crystal & symmetry & functional & density of states within about 0.2 eV of the Fermi level [states/eV per atom] & mean Fermi velocity [10⁵ m/s] \\
\hline
ZrS & P63/mmc & r2SCAN & 0.390 & 3.868 \\